Relaxed structures from a DFT study of Sc on Mg's site next to a vacancy of O in MgO (Fm-3m)

They can include metastable forms and reference structures, such as a clean host or a free molecule. Learned potentials proposed many of the starting structures, and made any amorphous part.

A periodic cell (Mg79O79Sc, net moment 1 μB), relaxed in DD-r2SCAN (33.3% exact exchange):
159
Lattice="4.1658 8.3316 -8.3316 8.3316 8.3316 4.1658 8.3316 -8.3316 4.1658" pbc="T T T"
O 8.328 4.168 -6.249
Mg 4.158 6.249 -6.248
O 6.246 6.24 -6.236
Mg 6.246 8.297 -6.212
O 8.354 8.331 -6.226
O 8.33 12.494 -6.245
O 8.326 2.085 -4.169
Mg 10.383 2.091 -4.167
O 12.39 2.117 -4.165
O 2.082 4.164 -4.165
Mg 4.166 4.166 -4.166
O 6.247 4.165 -4.163
Mg 8.326 4.172 -4.166
O 10.397 4.18 -4.166
Mg 12.485 4.171 -4.165
O 4.162 6.247 -4.162
Mg 6.246 6.243 -4.156
O 8.328 6.252 -4.162
Mg 10.411 6.251 -4.164
O 12.493 6.252 -4.164
O 6.245 8.328 -4.158
Mg 8.336 8.33 -4.157
O 10.419 8.332 -4.158
Mg 12.498 8.332 -4.162
O 8.333 10.414 -4.16
Mg 10.42 10.415 -4.159
O 12.5 10.416 -4.161
O 10.411 12.495 -4.163
Mg 12.496 12.498 -4.164
O 12.481 14.572 -4.164
O 8.33 -0.002 -2.082
Mg 10.401 -0.003 -2.077
O 12.472 -0.002 -2.061
O 2.083 2.073 -2.112
Mg 4.2 2.08 -2.095
O 6.264 2.084 -2.09
Mg 8.33 2.085 -2.082
O 10.397 2.084 -2.074
Mg 12.46 2.08 -2.069
O 14.578 2.073 -2.051
O 4.165 4.164 -2.084
Mg 6.252 4.168 -2.079
O 8.33 4.169 -2.082
Mg 10.408 4.168 -2.084
O 12.496 4.163 -2.08
Mg 14.579 4.181 -2.077
O 6.247 6.249 -2.082
Mg 8.33 6.249 -2.082
O 10.414 6.249 -2.082
Mg 12.496 6.249 -2.083
O 14.579 6.252 -2.079
O 8.33 8.332 -2.082
Mg 10.416 8.33 -2.082
O 12.499 8.332 -2.082
Mg 14.581 8.332 -2.083
Mg 8.33 10.415 -2.082
O 10.415 10.414 -2.081
Mg 12.5 10.416 -2.082
O 14.58 10.416 -2.084
Mg 10.413 12.498 -2.082
O 12.495 12.497 -2.081
Mg 14.579 12.498 -2.082
Mg 6.256 -2.088 0.001
O 8.333 -2.087 0.002
Mg 10.412 -2.083 0.001
Mg 4.209 -0.001 0.001
O 6.265 -0.005 0.002
Mg 8.333 -0.003 0.004
O 10.407 0 0.007
Mg 12.487 -0.002 0.008
Sc 2.082 1.968 0.001
O 4.27 2.117 0.002
Mg 6.278 2.091 0.003
O 8.334 2.085 0.005
Mg 10.407 2.084 0.006
O 12.491 2.083 0.004
Mg 14.577 2.082 0.013
Mg 4.175 4.171 0.001
O 6.264 4.18 0.002
Mg 8.334 4.172 0.002
O 10.414 4.165 -0.001
Mg 12.495 4.166 0.002
O 14.579 4.164 0.001
Mg 16.662 4.164 0.002
Mg 10.415 6.243 -0.008
O 12.498 6.247 -0.002
Mg 14.58 6.249 0.001
O 16.659 6.245 0
Mg 18.736 6.243 0.001
Mg 6.25 6.251 0
O 8.333 6.252 -0.002
Mg 8.324 8.33 -0.007
O 10.415 8.328 -0.006
Mg 12.505 8.33 -0.006
O 14.586 8.331 -0.005
Mg 16.659 8.329 -0.002
O 18.727 8.326 0
Mg 20.783 8.33 0.001
Mg 10.415 10.413 -0.011
O 12.501 10.415 -0.002
Mg 14.585 10.416 -0.004
Mg 10.414 8.297 2.048
Mg 6.243 -4.164 2.084
O 8.331 -4.169 2.081
Mg 10.414 -4.151 2.079
Mg 4.169 -2.082 2.083
O 6.252 -2.084 2.085
Mg 8.331 -2.084 2.086
O 10.413 -2.08 2.081
Mg 12.496 -2.083 2.085
Mg 6.26 -0.002 2.091
O 8.334 0 2.088
Mg 10.411 0.001 2.085
O 12.493 0.001 2.084
Mg 14.576 -0.002 2.084
Mg 4.199 2.08 2.098
O 6.264 2.084 2.095
Mg 8.335 2.085 2.09
O 10.412 2.085 2.086
Mg 12.492 2.084 2.084
O 14.577 2.082 2.083
Mg 6.252 4.168 2.084
O 8.333 4.168 2.085
Mg 10.414 4.166 2.084
O 12.497 4.166 2.083
Mg 14.579 4.166 2.084
O 16.662 4.163 2.084
O 6.243 6.248 2.083
Mg 8.326 6.25 2.084
O 10.415 6.24 2.072
Mg 12.502 6.249 2.084
O 14.584 6.245 2.082
Mg 16.662 6.245 2.084
O 18.74 6.245 2.086
O 8.307 8.33 2.062
O 12.521 8.33 2.063
Mg 14.592 8.329 2.079
O 10.413 -4.124 4.167
Mg 10.413 -2.076 4.167
O 12.5 -2.079 4.166
O 10.413 0.001 4.167
Mg 12.494 0 4.164
O 14.573 0.001 4.16
Mg 10.413 2.085 4.167
O 12.492 2.084 4.163
Mg 14.572 2.083 4.161
O 16.659 2.082 4.162
O 10.413 4.17 4.167
Mg 12.496 4.167 4.166
O 14.581 4.163 4.165
Mg 16.662 4.164 4.166
O 12.512 6.24 4.166
Mg 10.413 6.255 4.167
Mg 12.496 -2.084 6.248
O 12.493 0 6.246
Mg 14.566 -0.002 6.243
Mg 12.492 2.085 6.244
O 14.562 2.084 6.238
Mg 16.627 2.08 6.236

A periodic cell (Mg79O79Sc, charge +2, net moment 1 μB), relaxed in r2SCAN:
159
Lattice="4.2038 8.4076 -8.4076 8.4076 8.4076 4.2038 8.4076 -8.4076 4.2038" pbc="T T T"
Mg 4.196 6.311 -6.308
O 6.309 6.304 -6.31
Mg 8.406 6.347 -6.3
Mg 6.304 8.414 -6.309
O 8.404 8.414 -6.304
O 8.404 12.606 -6.304
O 8.406 2.102 -4.204
Mg 10.557 2.102 -4.157
O 2.105 4.206 -4.205
Mg 4.197 4.208 -4.204
O 6.316 4.194 -4.214
O 10.496 4.194 -4.215
Mg 8.406 4.256 -4.155
O 4.206 6.308 -4.204
Mg 6.301 6.314 -4.202
O 8.403 6.306 -4.208
Mg 10.509 6.313 -4.201
O 6.299 8.411 -4.201
Mg 8.404 8.413 -4.202
O 10.503 8.406 -4.203
Mg 12.588 8.398 -4.208
O 8.4 10.51 -4.198
Mg 10.496 10.51 -4.208
O 12.589 10.51 -4.202
O 10.503 12.613 -4.203
Mg 12.588 12.622 -4.208
Mg 6.302 -0.001 -2.093
O 8.407 0.002 -2.099
Mg 10.511 -0.005 -2.095
O 12.607 0 -2.109
O 2.106 2.102 -2.104
Mg 4.196 2.102 -2.094
O 6.311 2.102 -2.102
Mg 8.405 2.102 -2.066
O 10.503 2.102 -2.104
Mg 12.619 2.102 -2.104
O 14.711 2.102 -2.106
O 4.207 4.2 -2.107
Mg 6.302 4.205 -2.093
O 8.407 4.202 -2.099
Mg 10.511 4.209 -2.095
O 12.607 4.204 -2.109
Mg 14.711 4.197 -2.105
O 6.302 6.308 -2.099
Mg 8.406 6.314 -2.093
O 10.506 6.304 -2.104
Mg 12.604 6.3 -2.104
O 14.717 6.307 -2.107
Mg 16.813 6.265 -2.096
Mg 6.307 8.405 -2.108
O 8.4 8.412 -2.095
Mg 10.505 8.405 -2.103
O 12.614 8.412 -2.107
Mg 14.677 8.371 -2.104
Mg 8.425 10.51 -2.115
O 10.506 10.51 -2.102
Mg 12.573 10.51 -2.098
O 14.736 10.51 -2.126
Mg 10.505 12.614 -2.103
O 12.614 12.607 -2.107
Mg 14.677 12.648 -2.104
Sc 16.814 10.51 -2.013
Mg 6.315 -2.078 -0.002
O 8.404 -2.105 0.003
Mg 10.51 -2.101 0
Mg 0.005 -0.003 0.001
O 2.099 0.003 -0.003
Mg 4.203 0.014 -0.001
O 6.308 0.004 0.002
Mg 8.408 -0.001 0.006
O 10.513 0.003 0.004
Mg 12.611 -0.009 -0.018
Mg 2.106 2.102 0.001
O 4.204 2.102 -0.002
Mg 6.3 2.102 0.005
O 8.412 2.102 0.008
Mg 10.503 2.102 -0.012
O 12.61 2.102 -0.022
Mg 14.722 2.102 -0.018
Mg 4.203 4.189 -0.001
O 6.308 4.2 0.002
Mg 8.408 4.205 0.006
O 10.513 4.201 0.004
Mg 12.611 4.213 -0.018
O 14.707 4.2 0.003
Mg 16.812 4.199 0.002
Mg 6.315 6.282 -0.002
O 8.404 6.309 0.003
Mg 10.51 6.304 0
O 12.614 6.304 -0.001
Mg 14.708 6.297 0.002
O 16.811 6.305 -0.004
Mg 18.917 6.298 0.003
Mg 8.429 8.397 -0.002
O 10.513 8.405 -0.001
Mg 12.604 8.404 0
O 14.724 8.417 -0.01
Mg 16.813 8.356 0.049
O 18.904 8.417 -0.011
Mg 10.516 10.51 0
O 12.614 10.51 -0.009
Mg 14.662 10.51 0.048
Mg 12.612 2.102 1.982
Mg 6.34 -4.167 2.101
O 8.404 -4.208 2.097
Mg 10.515 -4.205 2.101
O 6.299 -2.103 2.099
Mg 8.413 -2.095 2.101
O 10.514 -2.098 2.106
Mg 12.611 -2.123 2.088
Mg 6.302 0.007 2.102
O 8.412 0.004 2.108
Mg 10.507 -0.003 2.096
O 12.611 0.023 2.122
Mg 4.202 2.102 2.1
O 6.302 2.102 2.103
Mg 8.385 2.102 2.089
O 10.534 2.102 2.123
O 14.687 2.102 2.124
Mg 6.302 4.197 2.102
O 8.412 4.2 2.108
Mg 10.507 4.207 2.096
O 12.611 4.181 2.122
Mg 14.714 4.206 2.096
O 16.807 4.2 2.108
O 6.299 6.307 2.099
Mg 8.413 6.299 2.101
O 10.514 6.302 2.106
Mg 12.611 6.327 2.088
O 14.709 6.303 2.105
Mg 16.814 6.297 2.11
O 18.913 6.307 2.1
O 8.404 8.412 2.097
Mg 10.515 8.409 2.101
O 12.615 8.412 2.097
O 8.403 -6.306 4.195
Mg 8.413 -4.201 4.204
O 10.506 -4.207 4.2
O 8.408 -2.099 4.201
Mg 10.499 -2.125 4.2
O 12.611 -2.126 4.205
Mg 12.611 -0.131 4.173
O 10.536 0.026 4.21
O 14.685 0.026 4.21
Mg 10.38 2.102 4.172
Mg 14.841 2.102 4.173
O 16.835 2.102 4.207
O 10.536 4.178 4.21
O 14.685 4.178 4.21
Mg 16.836 4.215 4.202
Mg 12.611 4.335 4.173
O 8.408 6.303 4.201
Mg 10.499 6.329 4.199
O 12.611 6.33 4.205
O 12.61 0.023 6.282
Mg 14.747 -0.037 6.304
O 14.688 2.102 6.282
Mg 16.853 2.102 6.312
O 12.61 4.181 6.282

A periodic cell (Mg79O79Sc, charge +1), relaxed in r2SCAN:
159
Lattice="4.2038 8.4076 -8.4076 8.4076 8.4076 4.2038 8.4076 -8.4076 4.2038" pbc="T T T"
O 8.407 4.201 -6.304
Mg 4.2 6.298 -6.303
O 6.304 6.298 -6.302
Mg 8.409 6.298 -6.302
Mg 6.305 8.37 -6.262
O 8.41 8.409 -6.302
Mg 8.439 10.506 -6.272
O 8.405 2.101 -4.203
Mg 10.485 2.102 -4.204
Mg 4.206 4.205 -4.209
O 6.303 4.2 -4.2
Mg 8.404 4.204 -4.203
O 10.509 4.201 -4.204
Mg 12.575 4.245 -4.204
O 4.203 6.304 -4.202
Mg 6.305 6.297 -4.194
O 8.405 6.305 -4.203
Mg 10.502 6.312 -4.203
O 6.304 8.409 -4.201
Mg 8.411 8.403 -4.194
O 10.508 8.408 -4.203
Mg 12.61 8.412 -4.202
O 8.403 10.509 -4.204
Mg 10.514 10.508 -4.198
O 10.506 12.608 -4.205
Mg 12.608 12.603 -4.203
O 12.608 14.706 -4.204
O 8.407 -0.001 -2.101
Mg 10.499 -0.004 -2.098
O 12.607 0.002 -2.099
O 2.101 2.104 -2.092
Mg 4.236 2.098 -2.134
O 6.304 2.101 -2.097
Mg 8.407 2.102 -2.101
O 10.509 2.101 -2.106
Mg 12.578 2.098 -2.069
O 14.712 2.104 -2.111
O 4.197 4.199 -2.095
Mg 6.311 4.205 -2.103
O 8.407 4.202 -2.101
Mg 10.503 4.205 -2.099
O 12.617 4.199 -2.108
Mg 14.712 4.245 -2.066
O 6.304 6.304 -2.099
Mg 8.407 6.304 -2.101
O 10.51 6.304 -2.103
Mg 12.607 6.313 -2.099
O 14.712 6.309 -2.102
Mg 16.817 6.313 -2.098
O 8.407 8.407 -2.101
Mg 10.509 8.406 -2.104
O 12.611 8.408 -2.101
Mg 14.713 8.412 -2.101
O 16.814 8.408 -2.101
Mg 8.407 10.509 -2.101
O 10.508 10.509 -2.103
Mg 12.613 10.509 -2.104
O 14.712 10.508 -2.1
Mg 10.509 12.611 -2.104
O 12.61 12.609 -2.101
Mg 14.713 12.603 -2.099
Mg 6.314 -2.111 0.001
O 8.409 -2.104 0.001
Mg 10.508 -2.096 -0.006
Mg 4.247 -0.038 0.001
O 6.307 0.001 0.001
Mg 8.41 -0.001 0.001
O 10.508 0.001 0
Mg 12.605 -0.004 0.009
Sc 2.101 2.124 0.001
O 4.194 2.104 0.001
Mg 6.328 2.102 0.001
O 8.409 2.101 0
Mg 10.503 2.101 0.006
O 12.614 2.101 0
Mg 14.712 2.102 0.024
Mg 4.239 4.245 0.001
O 6.305 4.201 0.001
Mg 8.41 4.204 0.001
O 10.511 4.2 -0.003
Mg 12.607 4.205 0.006
O 14.712 4.201 0
Mg 16.816 4.205 0.007
Mg 6.312 6.312 0
O 8.409 6.305 0
Mg 10.509 6.297 -0.009
O 12.611 6.304 -0.001
Mg 14.713 6.312 0.007
O 16.812 6.304 0
Mg 18.907 6.297 0.001
Mg 8.403 8.403 -0.009
O 10.509 8.409 -0.001
Mg 12.616 8.404 -0.008
O 14.713 8.408 0.001
Mg 16.812 8.406 0
O 18.914 8.409 0
Mg 20.974 8.37 0
Mg 10.51 10.51 -0.023
O 12.607 10.509 0.001
Mg 14.718 10.508 -0.005
O 10.509 12.609 0.001
Mg 6.299 -4.202 2.099
O 8.413 -4.209 2.108
Mg 10.509 -4.163 2.067
O 6.306 -2.103 2.103
Mg 8.404 -2.094 2.099
O 10.509 -2.098 2.103
Mg 12.614 -2.094 2.1
Mg 6.314 -0.004 2.108
O 8.407 0 2.102
Mg 10.508 0.004 2.102
O 12.611 0 2.103
Mg 14.712 -0.001 2.105
O 6.304 2.101 2.099
Mg 8.41 2.101 2.105
O 10.509 2.101 2.102
Mg 12.609 2.101 2.105
O 14.713 2.101 2.104
O 4.197 4.199 2.096
Mg 6.311 4.205 2.106
O 8.407 4.201 2.101
Mg 10.509 4.195 2.1
O 12.612 4.201 2.102
Mg 14.713 4.204 2.105
O 16.814 4.202 2.102
O 6.304 6.304 2.102
Mg 8.405 6.298 2.099
O 10.509 6.298 2.1
Mg 12.614 6.298 2.1
O 14.713 6.305 2.104
Mg 16.814 6.304 2.102
O 18.916 6.305 2.101
O 8.404 8.409 2.099
Mg 10.509 8.37 2.059
O 12.614 8.409 2.1
Mg 14.722 8.403 2.099
O 8.416 -6.304 4.204
O 10.509 -4.189 4.204
O 8.408 -2.099 4.204
Mg 10.509 -2.073 4.204
O 12.61 -2.099 4.205
O 10.509 0.003 4.204
Mg 12.611 0.004 4.204
O 14.713 0.001 4.204
O 8.406 2.101 4.204
Mg 10.509 2.1 4.204
O 12.612 2.101 4.205
Mg 14.707 2.101 4.199
O 16.819 2.101 4.205
O 10.509 4.198 4.204
Mg 12.613 4.195 4.204
O 14.716 4.2 4.206
Mg 16.812 4.205 4.198
Mg 10.509 6.267 4.204
O 12.613 6.298 4.205
Mg 14.704 -0.004 6.301
Mg 12.608 2.101 6.304
O 14.713 2.101 6.31
Mg 16.782 2.098 6.273

A periodic cell (Mg79O79Sc, net moment 1 μB), relaxed in r2SCAN:
159
Lattice="4.2038 8.4076 -8.4076 8.4076 8.4076 4.2038 8.4076 -8.4076 4.2038" pbc="T T T"
O 8.404 4.205 -6.306
Mg 4.196 6.306 -6.306
O 6.304 6.297 -6.294
Mg 6.307 8.372 -6.277
O 8.436 8.405 -6.277
O 8.405 12.608 -6.302
O 8.402 2.104 -4.206
Mg 10.479 2.111 -4.204
O 12.51 2.143 -4.201
O 2.101 4.201 -4.201
Mg 4.204 4.204 -4.204
O 6.304 4.204 -4.201
Mg 8.402 4.21 -4.204
O 10.492 4.218 -4.203
Mg 12.599 4.211 -4.203
O 4.2 6.304 -4.2
Mg 6.303 6.301 -4.195
O 8.404 6.308 -4.199
Mg 10.506 6.308 -4.202
O 12.608 6.309 -4.201
O 6.302 8.405 -4.198
Mg 8.413 8.406 -4.195
O 10.516 8.409 -4.194
Mg 12.612 8.408 -4.199
O 8.407 10.509 -4.2
Mg 10.515 10.51 -4.197
O 12.614 10.511 -4.199
O 10.505 12.608 -4.202
Mg 12.61 12.612 -4.202
O 12.593 14.702 -4.203
O 8.406 -0.002 -2.101
Mg 10.496 -0.003 -2.096
O 12.585 -0.001 -2.079
O 2.104 2.091 -2.122
Mg 4.239 2.098 -2.113
O 6.321 2.103 -2.108
Mg 8.406 2.104 -2.101
O 10.492 2.103 -2.093
Mg 12.574 2.098 -2.089
O 14.708 2.091 -2.08
O 4.203 4.202 -2.104
Mg 6.309 4.206 -2.099
O 8.406 4.207 -2.101
Mg 10.503 4.206 -2.103
O 12.61 4.202 -2.098
Mg 14.711 4.219 -2.097
O 6.303 6.307 -2.102
Mg 8.406 6.306 -2.101
O 10.509 6.307 -2.1
Mg 12.61 6.306 -2.101
O 14.712 6.309 -2.099
O 8.406 8.409 -2.101
Mg 10.511 8.406 -2.101
O 12.614 8.408 -2.1
Mg 14.714 8.408 -2.102
Mg 8.406 10.51 -2.101
O 10.51 10.509 -2.1
Mg 12.614 10.511 -2.101
O 14.713 10.511 -2.103
Mg 10.508 12.611 -2.101
O 12.609 12.611 -2.099
Mg 14.712 12.612 -2.102
Mg 6.314 -2.108 0.002
O 8.409 -2.106 0.002
Mg 10.507 -2.102 0.001
Mg 4.246 -0.002 0.005
O 6.321 -0.004 0.002
Mg 8.409 -0.002 0.004
O 10.501 0 0.007
Mg 12.602 -0.002 0.007
Sc 2.101 1.984 0.001
O 4.303 2.143 -0.001
Mg 6.334 2.111 0.003
O 8.41 2.104 0.004
Mg 10.502 2.103 0.006
O 12.606 2.102 0.003
Mg 14.71 2.1 0.012
Mg 4.214 4.211 0.001
O 6.321 4.218 0.001
Mg 8.41 4.21 0.002
O 10.509 4.204 0
Mg 12.609 4.204 0.002
O 14.712 4.201 -0.001
Mg 16.814 4.202 0.002
Mg 6.307 6.308 0
O 8.409 6.308 -0.003
Mg 10.51 6.301 -0.007
O 12.613 6.304 -0.002
Mg 14.713 6.306 0.001
O 16.811 6.302 0
Mg 18.907 6.3 0
Mg 8.4 8.406 -0.007
O 10.51 8.405 -0.003
Mg 12.619 8.406 -0.005
O 14.719 8.407 -0.005
Mg 16.811 8.405 -0.002
O 18.899 8.404 0
Mg 20.974 8.405 -0.003
Mg 10.51 10.507 -0.01
O 12.614 10.51 -0.001
Mg 14.718 10.511 -0.004
Mg 6.3 -4.202 2.103
O 8.408 -4.207 2.101
Mg 10.509 -4.189 2.099
Mg 4.208 -2.101 2.103
O 6.311 -2.104 2.104
Mg 8.407 -2.103 2.105
O 10.508 -2.099 2.101
Mg 12.61 -2.101 2.103
Mg 6.318 -0.002 2.111
O 8.41 0 2.107
Mg 10.506 0.001 2.104
O 12.607 0.001 2.102
Mg 14.709 -0.001 2.103
Mg 4.236 2.097 2.114
O 6.32 2.103 2.113
Mg 8.411 2.104 2.108
O 10.507 2.104 2.105
Mg 12.606 2.103 2.103
O 14.71 2.101 2.102
Mg 6.309 4.206 2.103
O 8.409 4.205 2.104
Mg 10.509 4.204 2.104
O 12.611 4.203 2.101
Mg 14.712 4.204 2.103
O 16.814 4.201 2.103
O 6.298 6.304 2.102
Mg 8.401 6.307 2.103
O 10.509 6.297 2.092
Mg 12.616 6.306 2.104
O 14.718 6.302 2.101
Mg 16.814 6.302 2.103
O 18.91 6.302 2.105
O 8.377 8.405 2.075
Mg 10.506 8.372 2.076
O 12.635 8.406 2.081
Mg 14.724 8.405 2.098
O 10.508 -4.168 4.205
Mg 10.508 -2.094 4.205
O 12.612 -2.099 4.203
O 10.508 0.001 4.205
Mg 12.608 0.001 4.201
O 14.704 0.001 4.196
Mg 10.508 2.105 4.205
O 12.606 2.103 4.201
Mg 14.706 2.102 4.199
O 16.813 2.101 4.202
O 10.508 4.208 4.205
Mg 12.611 4.205 4.204
O 14.715 4.2 4.204
Mg 16.814 4.201 4.204
Mg 10.508 6.314 4.205
O 12.627 6.294 4.205
Mg 12.609 -2.103 6.305
O 12.607 0 6.303
Mg 14.698 -0.002 6.299
Mg 12.606 2.104 6.301
O 14.696 2.104 6.297
Mg 16.78 2.097 6.295
